When the transfer of one hydrogen atom from AlH(CH3)2* to the surface, leaving Al(CH3)2*, on RhAl(110) (Al/Rh-terminated, 7.9 preadsorbed CH3/nm²) (supercell area of 1.01 nm²) is calculated with r2SCAN+rVV10//rev-vdW-DF2 (remark: the same calculation in rev-vdW-DF2 missed its lab check on clean surfaces' barriers; the surface itself rearranges; the layer rearranges into a higher form than its reference, and a lower one may exist; any barrier to entering the layer is left out), the transition-state energy referenced to the vapour-phase reactant is -0.58 eV.

We ran HSE06 on r2SCAN geometries on an O atom (bonded to 1 In and 2 Ga at 1.82 to 2.08 Å) in amorphous oxide of In and Ga in the atomic ratio 1:1 (defect-free quenched configuration #8) (remark: such values missed their lab check; a learned potential made the glass) and found that its ¹⁷O quadrupolar coupling constant C_Q is 5.25 MHz.

We ran B2GP-PLYP-D3(BJ)//ωB97X-D3(BJ) on the gas-phase dissociation Hf(NHMe)(NMe2)3 → Hf(NMe2)3 + NHMe (remark: not checked against measurements) and found that its bond dissociation energy at 0 K is 4.35 eV.

We ran HSE06 on r2SCAN geometries on a Zn atom (bonded to 5 O at 1.99 to 2.21 Å) in amorphous oxide of In and Zn in the atomic ratio 1:5 (defect-free quenched configuration #5) (remark: such values missed their lab check; a learned potential made the glass) and found that its zinc-67 quadrupolar coupling C_Q is 13.6 MHz.